Formula	Space group	System	Functional	Lattice thermal conductivity (κ_xx + κ_yy + κ_zz)/3 at 300 K [W m-1 K-1]	κ_ph(300 K) perpendicular to the c axis [W m-1 K-1]	κ_L along the c axis at 300 K [W m-1 K-1]	Average lattice thermal conductivity of the isotopically pure crystal at 300 K [W m-1 K-1]
Pt2Ti2GeSi	P-4m2	applied [001]–[110] shear of +6.75%	PET-OMAD-S (machine-learned potential)	20.30	20.67	19.58	20.76